Formula  Case  Theory  Remark  Result
2H-AlN  (O(N)–Sc(Al)) defect complex, charge +1, atom: O with 3 Al at 1.91 to 1.93 Å and 1 Sc at 2.10 Å, part of the defect  HSE06 ΔSCF on r²SCAN geometries  such values missed their lab check  O 1s core-level shift with respect to O_N in the +1 charge state -0.22 eV
hydroxylated α-cristobalite SiO₂(101) (single silanols, 4.9 OH/nm²)  O atom (in Cl3HOV; bonded to H and V; donating an H bond to O) of the adsorbed product of the step O-H* + VOCl3 → O-VCl3(OH)*, surface coverage 0.61 nm⁻²  r²SCAN ΔSCF on r²SCAN+rVV10 geometries  not checked against measurements; the product may have lower forms  ΔBE(O 1s) vs. O bonded to V in VOCl₃(g) -0.77 eV; initial-state contribution to the oxygen 1s chemical shift from oxygen bonded to vanadium in VOCl₃ vapour -0.06 eV; final-state effect on the O 1s core-electron binding energy shift from O bonded to V in gaseous VOCl₃ -0.71 eV
amorphous ZrO₂ film on amorphous Al₂O₃  O atom (bonded to 4 Zr at 2.15 to 2.33 Å; 2.3 Å from the defect's centre; 5.9 Å into the amorphous ZrO2 from the interface) at an O vacancy (charge 0; 5.7 Å into the amorphous ZrO2 from the interface) in a stack  r²SCAN ΔSCF on HSE06 geometries  atoms' shifts narrowly missed their lab check; one small model of the interface; includes a wider rearrangement of the stack  O 1s core-level shift relative to the same atom in the defect-free structure 0.02 eV
amorphous In-Zn oxide (In:Zn = 2:1)  O atom (neighbours Zn at 1.88 Å (which has 5 O), Zn at 1.90 Å (4 O), In at 2.05 Å (5 O)), defect-free, quenched sample 8  LAK ΔSCF on r²SCAN geometries  not checked against measurements; a learned potential made the glass  O 1s XPS binding energy shift vs. the mean over O atoms in the defect-free film -0.66 eV